formula & symmetry & method & cell volume per atom [Å³/atom] \\
\hline
HgPdZrMg & F-43m & r²SCAN & 18.9 \\
MnCrHf2 & Fm-3m & SevenNet-l3i5 (machine-learned potential) & 16.6 \\